When 2L α-In₂Se₃ (AcBbA/BcCaB, tetrahedral sides inward) (at +2% biaxial strain, sites lettered from the bottom, anions in capitals) is calculated with rev-vdW-DF2 (remark: not checked against measurements; a layer's own planes slip at some shifts, so it may keep its form only by symmetry), the electrostatic potential step (vacuum above minus below) is 0.5 mV, the interlayer shear mode of rigid layers is 12.4 cm-1, the interlayer breathing mode of rigid layers is 20.8 cm-1 and the mean electrostatic potential at the upper layer's atoms minus the lower's is -0.4 mV. We ran r2SCAN+rVV10 with PBEsol's Born charges and ε∞ on rutile TiO2 with 1 In for Ti and 1 V for Ti in 8 formula units (lowest arrangement found, stress-free, space group P1, the ideal rutile cell's axes a ≤ b, single domain at 0 K and fixed strain) (remark: this method missed its lab check; the cell is polar, so this may be a frozen ferroelectric's response; undoped rutile TiO2 comes out much too soft) and found that its mean static permittivity is 60.5, its static permittivity along a is 57.9, its static permittivity along b is 57.5 and its static permittivity along c is 66.2. When the gas-phase ion-pair formation e⁻ + AlH2(NEt2) → AlH2⁻ + NEt2⁺ (rearranged) + e⁻ is calculated with B2GP-PLYP-D3(BJ)//ωB97X-D3(BJ) (remark: not checked against measurements), the thermochemical threshold energy at 0 K is 8.16 eV. We ran r2SCAN+rVV10 on a free-standing (001) film of 6 cation layers cut from polar orthorhombic (Pca21) ZrO2 (polar axis c, with 2 × (O replaced by NH) on each face per 27 Å² cell, faces named by its polarization as cut) (remark: not checked against measurements; the film left that phase as it relaxed, and what it became depends on the search) and found that its change from the bulk in the spacing between cation layers 1 and 2 (counted from the polarization's positive face) is -1.0 %, its change from the bulk in the spacing between cation layers 2 and 3 (counted from the polarization's positive face) is 3.1 %, its change from the bulk in the spacing between cation layers 3 and 4 (counted from the polarization's positive face) is 3.0 %, its change from the bulk in the spacing between cation layers 4 and 5 (counted from the polarization's positive face) is 3.1 % and its change from the bulk in the spacing between cation layers 5 and 6 (counted from the polarization's positive face) is -1.0 %.